Simulation summary

## InGaAs2 [R3m], point defect As_In^{×} (site 2 of 2), relative to the pure elements, supercell of 32 atoms
MACE-MPA-0 (machine-learned potential) results
ΔE_f: 1.3 eV